Simulation summary

Within r2SCAN+U, rhombohedral NpKCs2F6 (R-3m, rhombohedral) is found to have a mean atoms-in-molecules (AIM) charge on Cs of 0.92 e, a mean atoms-in-molecules (AIM) charge on K of 0.89 e, a mean atoms-in-molecules (AIM) charge on Np of 2.29 e and a mean atoms-in-molecules (AIM) charge on F of -0.84 e. Within r2SCAN, D022-ordered Ni3Cr is found to have a mean atoms-in-molecules (AIM) charge on Cr of 0.85 e and a mean atoms-in-molecules (AIM) charge on Ni of -0.28 e. C6H6Cl5NZr (P21/c) was studied in r2SCAN+rVV10, where its mean atoms-in-molecules (AIM) charge on N equals -1.24 e, its mean atoms-in-molecules (AIM) charge on H equals 0.20 e, its mean atoms-in-molecules (AIM) charge on Zr equals 2.43 e, its mean atoms-in-molecules (AIM) charge on C equals 0.06 e and its mean atoms-in-molecules (AIM) charge on Cl equals -0.55 e. hexagonal YLaH2I4 (P-6m2, hexagonal) was studied in r2SCAN+rVV10, where its mean atoms-in-molecules (AIM) charge on La equals 1.79 e, its mean atoms-in-molecules (AIM) charge on Y equals 1.95 e, its mean atoms-in-molecules (AIM) charge on H equals -0.63 e and its mean atoms-in-molecules (AIM) charge on I equals -0.62 e. CsRb2BiI6 (R3) was studied in r2SCAN+rVV10, where its mean atoms-in-molecules (AIM) charge on Cs equals 0.82 e, its mean atoms-in-molecules (AIM) charge on Rb equals 0.84 e, its mean atoms-in-molecules (AIM) charge on Bi equals 1.24 e and its mean atoms-in-molecules (AIM) charge on I equals -0.62 e. Within r2SCAN, orthorhombic PdNiGe2 (Pmn2_1, orthorhombic) is found to have a mean atoms-in-molecules (AIM) charge on Ni of -0.07 e, a mean atoms-in-molecules (AIM) charge on Pd of -0.45 e and a mean atoms-in-molecules (AIM) charge on Ge of 0.26 e. Within r2SCAN, monoclinic IrYCa2O6 (P2_1/c, monoclinic) is found to have a mean atoms-in-molecules (AIM) charge on Ca of 1.60 e, a mean atoms-in-molecules (AIM) charge on Y of 2.19 e, a mean atoms-in-molecules (AIM) charge on Ir of 2.06 e and a mean atoms-in-molecules (AIM) charge on O of -1.24 e. tetragonal Mn3Cr2Ti (P4/mmm, tetragonal) was studied in r2SCAN, where its mean atoms-in-molecules (AIM) charge on Ti equals 1.02 e, its mean atoms-in-molecules (AIM) charge on Cr equals 0.15 e and its mean atoms-in-molecules (AIM) charge on Mn equals -0.44 e. orthorhombic Zn3Au5Y2 (Cmc2_1, orthorhombic) was studied in r2SCAN, where its mean atoms-in-molecules (AIM) charge on Y equals 1.82 e, its mean atoms-in-molecules (AIM) charge on Au equals -0.93 e and its mean atoms-in-molecules (AIM) charge on Zn equals 0.33 e. Within r2SCAN, monoclinic Ga3Pd2Hf2 (C2/m, monoclinic) is found to have a mean atoms-in-molecules (AIM) charge on Hf of 1.60 e, a mean atoms-in-molecules (AIM) charge on Pd of -0.98 e and a mean atoms-in-molecules (AIM) charge on Ga of -0.41 e. Within r2SCAN, orthorhombic OsLuB2 (Pnma, orthorhombic) is found to have a mean atoms-in-molecules (AIM) charge on Lu of 1.65 e, a mean atoms-in-molecules (AIM) charge on Os of -0.58 e and a mean atoms-in-molecules (AIM) charge on B of -0.54 e. Within r2SCAN, SmRhBi (Pnma) is found to have a mean atoms-in-molecules (AIM) charge on Sm of 1.52 e, a mean atoms-in-molecules (AIM) charge on Rh of -1.08 e and a mean atoms-in-molecules (AIM) charge on Bi of -0.44 e. Within r2SCAN+U, monoclinic ScAu2FeO6 (C2/c, monoclinic) is found to have a mean atoms-in-molecules (AIM) charge on Fe of 1.92 e, a mean atoms-in-molecules (AIM) charge on Au of 1.19 e, a mean atoms-in-molecules (AIM) charge on Sc of 2.13 e and a mean atoms-in-molecules (AIM) charge on O of -1.07 e. Within r2SCAN, orthorhombic Pt2Co3 (Fdd2, orthorhombic) is found to have a mean atoms-in-molecules (AIM) charge on Co of 0.44 e and a mean atoms-in-molecules (AIM) charge on Pt of -0.66 e. Within r2SCAN+U+rVV10, monoclinic MnK2Br4Cl2 (C2/m, monoclinic) is found to have a mean atoms-in-molecules (AIM) charge on K of 0.87 e, a mean atoms-in-molecules (AIM) charge on Mn of 1.51 e, a mean atoms-in-molecules (AIM) charge on Br of -0.52 e and a mean atoms-in-molecules (AIM) charge on Cl of -0.59 e. Within r2SCAN+rVV10, tetragonal Ca5Sb3F (I4/mcm, tetragonal) is found to have a mean atoms-in-molecules (AIM) charge on Ca of 1.42 e, a mean atoms-in-molecules (AIM) charge on Sb of -2.06 e and a mean atoms-in-molecules (AIM) charge on F of -0.90 e. Within r2SCAN, monoclinic Rh2Ni2Zr2HfAs4 (Pm, monoclinic) is found to have a mean atoms-in-molecules (AIM) charge on Hf of 1.75 e, a mean atoms-in-molecules (AIM) charge on Zr of 1.63 e, a mean atoms-in-molecules (AIM) charge on Ni of -0.22 e, a mean atoms-in-molecules (AIM) charge on Rh of -0.65 e and a mean atoms-in-molecules (AIM) charge on As of -0.81 e. Within r2SCAN+rVV10, monoclinic C15H10AgN5O4 (P2_1, monoclinic) is found to have a mean atoms-in-molecules (AIM) charge on Ag of 0.76 e, a mean atoms-in-molecules (AIM) charge on C of 0.33 e, a mean atoms-in-molecules (AIM) charge on O of -0.74 e, a mean atoms-in-molecules (AIM) charge on N of -0.89 e and a mean atoms-in-molecules (AIM) charge on H of 0.17 e. CuFeIBr3 (P1) was studied in r2SCAN+U+rVV10, where its mean atoms-in-molecules (AIM) charge on Cu equals 0.56 e, its mean atoms-in-molecules (AIM) charge on Fe equals 1.30 e, its mean atoms-in-molecules (AIM) charge on I equals -0.34 e and its mean atoms-in-molecules (AIM) charge on Br equals -0.51 e. Within r2SCAN, monoclinic BaSi2O5 (C2/c, monoclinic) is found to have a mean atoms-in-molecules (AIM) charge on Ba of 1.69 e, a mean atoms-in-molecules (AIM) charge on Si of 3.33 e and a mean atoms-in-molecules (AIM) charge on O of -1.67 e. tetragonal InRh3V2 (P4/mmm, tetragonal) was studied in r2SCAN, where its mean atoms-in-molecules (AIM) charge on V equals 1.16 e, its mean atoms-in-molecules (AIM) charge on Rh equals -0.94 e and its mean atoms-in-molecules (AIM) charge on In equals 0.50 e. rhombohedral VTi4S8 (R-3m, rhombohedral) was studied in r2SCAN, where its mean atoms-in-molecules (AIM) charge on Ti equals 1.79 e, its mean atoms-in-molecules (AIM) charge on V equals 1.42 e and its mean atoms-in-molecules (AIM) charge on S equals -1.07 e. YMg2Au4Al (R-3m) was studied in r2SCAN, where its mean atoms-in-molecules (AIM) charge on Y equals 1.82 e, its mean atoms-in-molecules (AIM) charge on Mg equals 1.60 e, its mean atoms-in-molecules (AIM) charge on Au equals -1.67 e and its mean atoms-in-molecules (AIM) charge on Al equals 1.69 e. orthorhombic Sn4ZnRb3 (Pmmn, orthorhombic) was studied in r2SCAN, where its mean atoms-in-molecules (AIM) charge on Rb equals 0.74 e, its mean atoms-in-molecules (AIM) charge on Zn equals -0.19 e and its mean atoms-in-molecules (AIM) charge on Sn equals -0.51 e. triclinic Pt7Ba2O18 (P-1, triclinic) was studied in r2SCAN, where its mean atoms-in-molecules (AIM) charge on Ba equals 1.68 e, its mean atoms-in-molecules (AIM) charge on Pt equals 1.74 e and its mean atoms-in-molecules (AIM) charge on O equals -0.86 e. Within r2SCAN+rVV10, monoclinic DyTlSiS4 (P2_1/m, monoclinic) is found to have a mean atoms-in-molecules (AIM) charge on Tl of 0.71 e, a mean atoms-in-molecules (AIM) charge on Dy of 1.98 e, a mean atoms-in-molecules (AIM) charge on Si of 2.71 e and a mean atoms-in-molecules (AIM) charge on S of -1.35 e. Within r2SCAN+U, tetragonal V4MgO9 (P4/n, tetragonal) is found to have a mean atoms-in-molecules (AIM) charge on Mg of 1.80 e, a mean atoms-in-molecules (AIM) charge on V of 2.11 e and a mean atoms-in-molecules (AIM) charge on O of -1.14 e. Within r2SCAN, rhombohedral ZnGeS3O12 (R3c, rhombohedral) is found to have a mean atoms-in-molecules (AIM) charge on Zn of 1.53 e, a mean atoms-in-molecules (AIM) charge on Ge of 2.71 e, a mean atoms-in-molecules (AIM) charge on S of 4.12 e and a mean atoms-in-molecules (AIM) charge on O of -1.38 e. monoclinic Ti4O7 (C2/m, monoclinic) was studied in r2SCAN+U, where its mean atoms-in-molecules (AIM) charge on Ti equals 2.21 e and its mean atoms-in-molecules (AIM) charge on O equals -1.27 e. Within r2SCAN+U, monoclinic Mn2Ag3LiO6 (C2/m, monoclinic) is found to have a mean atoms-in-molecules (AIM) charge on Li of 0.90 e, a mean atoms-in-molecules (AIM) charge on Ag of 0.55 e, a mean atoms-in-molecules (AIM) charge on Mn of 2.00 e and a mean atoms-in-molecules (AIM) charge on O of -1.09 e. Within r2SCAN, orthorhombic Sn2SmLi (Cmcm, orthorhombic) is found to have a mean atoms-in-molecules (AIM) charge on Li of 0.82 e, a mean atoms-in-molecules (AIM) charge on Sm of 1.45 e and a mean atoms-in-molecules (AIM) charge on Sn of -1.14 e. Within r2SCAN, tetragonal CuIrYGe2 (I-4m2, tetragonal) is found to have a mean atoms-in-molecules (AIM) charge on Y of 1.75 e, a mean atoms-in-molecules (AIM) charge on Ir of -1.17 e, a mean atoms-in-molecules (AIM) charge on Cu of 0.00 e and a mean atoms-in-molecules (AIM) charge on Ge of -0.29 e.